According to DFT (LDA), an R-stacked bilayer of trigonal prismatic WSe2 with the top-layer anions directly above the bottom-layer metal atoms (at +1% biaxial strain, sites lettered from the bottom, anions in capitals) (remark: not checked against measurements) has an absolute VBM position (referenced to the vacuum above) of -5.179 eV and an E_CBM − E_vac (top side) of -3.935 eV.